HSE06 hybrid DFT run on orthorhombic Fe5Ir (space group #65), (100)-oriented surface, 8.1 Å film finished: net magnetic moment = 2.61 μB/atom
revTPSS run on hexagonal Ti2PtAl3 (space group #194) finished: net magnetic moment = 0.22 μB/atom
DFT (PBEsol) run on tetragonal TmCo2B2C (space group #139), (100)-oriented surface, 3.5 Å film finished: net magnetic moment = 0.34 μB/atom
r2SCAN meta-GGA run on Cs2VF4 (space group I4/mmm), (100) surface, 4.2 Å film (remark: not the ground state) finished: net magnetic moment = 0.43 μB/atom